DFT results

According to r2SCAN+rVV10, the Pb_In defect in pyrochlore-type In2Si2O7 (sublattice concentration 1/8) has a substitution energy of 3.2 eV.
At the r²SCAN level, Sb substituting for Bi (site 2 of 2) in SrPdBi2O6 in R3 (1 in 8) (remark: doubtful: the cells may differ in a second way, such as a distortion that only some of them made, so their differences needn't come from the stated change) shows a substitution energy of 0.1 eV.
At the r2SCAN+SOC level, the Ge_Si defect in orthorhombic yttrium platinum silicide YPt2Si in Pnma (sublattice concentration 1/8) (remark: doubtful: it includes the strain energy of another functional's geometry) shows a substitution energy of 0.6 eV.
According to HSE06, the As_Al defect (site 2 of 2) in rhombohedral aluminum zirconium carbide Al4Zr2C5 in R-3m (sublattice concentration 1/12) has a substitution energy of 1.9 eV.